{"formula": "rock-salt CsCl", "sg": "Fm-3m", "xc": "DFT (PBE)", "GH [GPa]": 6.14, "modulus of elasticity (Hill average) [GPa]": 15.78, "C11 [GPa]": 26.96, "C12 [GPa]": 4.94, "C44 [GPa]": 4.06, "experiment": "CsCl (cubic, Pm-3m): shear modulus 10 GPa (polycrystal, 293 K), Young's modulus 25 GPa (polycrystal, 293 K)"}